DFT results

Q: What does DFT (r2SCAN) give for Ca₃O₄Ta [Pm3̄m]?
A: The heat of formation is -2.5 eV atom⁻¹.

Task: estimate the HSEsol result for F₆MnRb₂ [Fm3̄m] ((111) biaxial strain, ε = +1.6%).
Answer: maximum site-projected spin moment 2.896 μ_B

Q: What does MACE-MPA-0 (machine-learned potential) give for Ba2ZrNbO6 [Fm-3m]?
A: The bulk modulus B is 150 GPa.

Q: What does PET-MAD-S 1.6 (machine-learned potential) give for GePb₃Se₄ [Pm3̄m] (at the lattice parameters of Ba₃GeSe₄)?
A: The longitudinal sound velocity v_l (polycrystalline) is 2.702 km s⁻¹, the v_t (polycrystal) is 1.640 km s⁻¹ and the θ_D^el is 167.1 K.

Task: estimate the DFT-LDA result for HfLi₂MoO₆ [R3̄] (remark: without LO-TO splitting).
Answer: top zone-centre optical mode 884 1/cm

Q: What does PET-MAD-S 1.6 (machine-learned potential) give for GaGeSn₂ [Cm]?
A: The volume per atom is 23 Å^3/atom.

Q: What does rigid-ion Morse (force field) give for ordered Ba₀.₅Sr₀.₅ZrO₃ [Amm2] ((001) biaxial strain, ε = +1.5%) (remark: doubtful)?
A: The E_strain is 6.638 meV/atom and the mean in-plane stress σ_∥ (positive = tensile) is 4.743 GPa.

Task: estimate the DFT (PBE) result for SiC [P63mc] (+0.8% biaxial strain in the (0001) plane).
Answer: calculated band-gap energy 2.0 eV
Experiment gives unstrained SiC (phase not stated) a band gap of 2.3 eV (298 K, one of two polymorphs).

Q: What does PET-OMAD-S (machine-learned potential) give for Cu₃Rh [Cmmm]?
A: The volume per atom is 12 Å^3/atom.

Task: estimate the HSE06@PBE result for HfZrGe2O8 [P2] (+0.5% biaxial strain in the (100) plane).
Answer: calculated direct band gap 5.489 eV

Q: What does r2SCAN+D3(BJ) give for AsHg₂I [R3m] ((0001) biaxial strain, ε = +1.6%)?
A: The calculated band-gap energy is 0.0 eV.

Q: What does DFT (r2SCAN) give for VNbC2 [P-6] (on the lattice of TaNbC2)?
A: The electronic density of states near the Fermi level (within about 0.4 eV) is 0.597 states/eV per atom.

Task: estimate the DFT (PBEsol) result for Nb₄OP₂ [P6̄m2] (under 4 GPa pressure).
Answer: volume per atom 15 Å^3/atom

Task: estimate the DFT (r2SCAN) result for Zr3Nb2Cr3N8 [Pm] (on the lattice of Ti3Nb2Cr3N8).
Answer: net spin moment 0.4 μ_B/atom

Q: What does SevenNet-l3i5 (machine-learned potential) give for Ti4CoAl7 [Imm2]?
A: The volume per atom is 15 Å^3/atom.

Q: What does r2SCAN+D3(BJ) give for 3R-TaS2 [R3m] (at 1 GPa)?
A: The volume change is -2.155 %.

Q: What does PET-OMAD-S+D3(BJ) (machine-learned potential) give for ordered AlSe₀.₅S₀.₅ [P6̄m2]?
A: The volume per atom is 22 Å^3/atom.

Q: What does rigid-ion Morse (force field) give for ordered Sn₀.₅Ge₀.₅O₂ [Cmmm] ((001) biaxial strain, ε = -2%) (remark: without LO-TO splitting)?
A: The top zone-centre optical mode is 966 1/cm.

Q: What does DFT (PBE) give for Ge₂PbSe₃ [P3̄m1]?
A: The volume per atom is 25 Å^3/atom.

Task: estimate the DFT-LDA result for Al₄Co₂IrNi [Pmm2].
Answer: net spin moment 0.0 μ_B/atom

Q: What does DFT (r2SCAN) give for O₆PbSrTi₂ [P4/mmm]?
A: The heat of formation is -3.0 eV atom⁻¹.

Task: estimate the PBEsol+D3(BJ) result for CdI2-type Se₂Sn ((0001) biaxial strain, ε = +1%).
Answer: E_strain 1.595 meV/atom and mean in-plane stress σ_∥ (positive = tensile) 1.053 GPa

Q: What does DFT (PBE) give for Ti6Co3Al7 [Pmm2] (+1.2% shear strain between [100] and [010])?
A: The mean distance to the closest neighbouring atom is 2.651 Å, the minimum first-shell coordination distance d_min of Co is 2.538 Å and the distance from cobalt to the furthest atom in its first coordination sphere is 2.806 Å.

Q: What does PBE+U give for F₂O₅Rb₂V₂ [C2/c]?
A: The net spin moment is 0.0 μ_B/atom.

Q: What does DFT (PBE) give for ordered AgIn₀.₅Ga₀.₅S₂ [I4̄] (-0.8% [001] uniaxial strain)?
A: The avg. transverse strain ε_T is 0.323 %.

Q: What does DFT (PBEsol) give for CuGeIn₂O₆ [P6̄m2] ((0001) biaxial strain, ε = -2.4%)?
A: The electronic density of states near the Fermi level (within about 0.2 eV) is 0.173 states/eV per atom, the spin polarisation of the electronic states near the Fermi level is -21.12 %, the maximum site-projected spin moment is 0.597 μ_B, the E_strain is 10.19 meV/atom and the mean in-plane stress σ_∥ (positive = tensile) is -5.833 GPa.

Q: What does DFT (r2SCAN) give for AsPRu [Pmn2₁]?
A: The bulk modulus B is 180 GPa.

Q: What does Stillinger-Weber (force field) give for Cd2Zn4S3Te3 [Cm] (+2% biaxial strain in the (001) plane)?
A: The volume per atom is 26 Å^3/atom.

Q: What does DFT-LDA give for ordered InP₀.₅Sb₀.₅ [P4̄m2]?
A: The G_Hill is 26.54 GPa, the polycrystalline Young's modulus (Hill) is 68.82 GPa, the C11 is 97.84 GPa, the C12 is 27.21 GPa, the C13 is 44.09 GPa and the C33 is 81.06 GPa.

Q: What does DFT (PBEsol) give for YGa2N3 [Immm]?
A: The G_Hill is 79.73 GPa, the polycrystalline Young's modulus (Hill) is 209.8 GPa, the Poisson's ratio (Hill) is 0.316, the longitudinal sound velocity v_l (polycrystalline) is 6.655 km s⁻¹ and the v_t (polycrystal) is 3.454 km s⁻¹.

Q: What does DFT (PBEsol) give for TiBiSc2O6 [R3]?
A: The net spin moment is 0.1 μ_B/atom.

Task: estimate the CHGNet 0.3.0 (machine-learned potential) result for ordered Sn₀.₁₂₅Si₀.₈₇₅ [Amm2] ((001) biaxial strain, ε = +2%) (remark: without LO-TO splitting).
Answer: top zone-centre optical mode 357 1/cm